Simulation summary

formula & space group & system & theory & volume [Å³/atom] \\
\hline
Ga2Al3O8 & C2/m & -0.5% uniaxial strain parallel to [100] & GGA-PBEsol & 9.8 \\
ZnTiN2 & I4_1/amd & - & GGA-PBEsol & 9.7 \\